First-principles data

According to PBE0-D3(BJ), the gas-phase reaction Mo(PF3)3 → Mo(PF3)2 + PF3 (remark: this method missed its lab check; a ground state's spin is unsure) has a bond dissociation enthalpy at 298 K of 264.3 kJ/mol and a ΔS of reaction at T = 298 K and p = 1 bar of 211 J/(mol K).

At the transition-state theory on optB88-vdW//r2SCAN+rVV10 level, NH3 adsorbed on a full inhibitor layer of (dimethylamino)trimethylsilane (bound by SiMe3(NMe2) + H* → SiC3H9* + C2H7N; 0.7 per nm²) on SiOCH, modeled as methylated amorphous SiO$_2$ with 2.8 Si-CH$_3$ and 1.4 OH per nm² (1.45 nm² periodic slab model) (remark: r2SCAN+rVV10 missed its lab check on layers' densities and losses; one patch of a glass that a learned potential made; the slab may have a lower form) shows an Arrhenius desorption activation energy of the intact molecule at 250 °C of 0.32 eV, a common logarithm of k$_{des}$ in s⁻¹ for the molecularly adsorbed species leaving intact at 150 °C of 10.2, a common logarithm of k$_{des}$ in s⁻¹ for the molecularly adsorbed species leaving intact at 250 °C of 11.0, a common logarithm of k$_{des}$ in s⁻¹ for the molecularly adsorbed species leaving intact at 350 °C of 11.5 and a common logarithm of k$_{des}$ in s⁻¹ for the molecularly adsorbed species leaving intact at 450 °C of 11.8.

At the r2SCAN+rVV10 level, GaN with dual cation substitution by Zn (6.25%) and Mo (2.08%) in the layered-hexagonal (h-BN-type) phase, layers held planar (cell and ions relaxed to zero stress, single Ga$_{44}$Zn$_3$MoN$_{48}$ SQS cell) shows an effective CN of N of 3.5 and an average bond length of N of 1.939 Å.

According to rev-vdW-DF2, adsorbed CO$_2$ on Ir(111) (remark: this method missed its lab check on binding energies) has a ΔG$_{ads}$ (harmonic approximation, 200 °C, 10 Pa) of 0.77 eV, a ΔG$_{ads}$ (harmonic approximation, 300 °C, 10 Pa) of 0.96 eV and a ΔG$_{ads}$ (harmonic approximation, 400 °C, 10 Pa) of 1.14 eV.

At the hybrid DFT (HSE06) level, oxygen interstitial defect in amorphous In-Ga-Zn oxide of metal composition In:Ga:Zn = 2:3:1 (site where the 0 charge state forms a peroxide anion, each O coordinated to two In, at 2.16 and 2.26 Å for one O and 2.16 and 2.24 Å for the other) (remark: a learned potential made the glass; not checked against measurements, and a related check on crystals missed; a single hole may be bound too weakly; one site in one model) shows a U_eff of -0.24 eV.

At the ωB97M-V//ωB97X-D3(BJ) level, gaseous SiMeCl (name: chloro(methyl)silicon) shows a ΔE$_{relax}$ (cation, neutral geometry → cation geometry) of -0.40 eV and an anion relaxation energy (E$_{relaxed}$ − E$_{neutral}$ geometry) of -0.18 eV.

At the PBE0-D3(BJ) level, gaseous SnI2 shows a central-atom-to-ligand Sn-I distance of 2.729 Å, a q$_{IAO}$ of the central Sn of 0.46 e and an atoms-in-molecules (AIM) charge of the central Sn atom of 0.91 e.

According to PBEsol + defect scattering theory, the point defect $\mathrm{Al_{Cu}}$ in Cu$_3$Al (Pmmn) (Cu(4e) site, setting with a < b) (remark: not checked against measurements) has a direction-averaged residual resistivity per atomic percent in the dilute limit of 2.46 μΩ cm per at.%.